Calculated properties

| formula | symmetry | system | theory | result |
|---|---|---|---|---|
| AuZnGe | F-43m | - | AM05 | bulk modulus 99 GPa |
| AgCuAl<sub>2</sub>O<sub>4</sub> | P-6m2 | -3.6% biaxial strain in the (0001) plane | LDA+U | static dielectric constant 10.0 |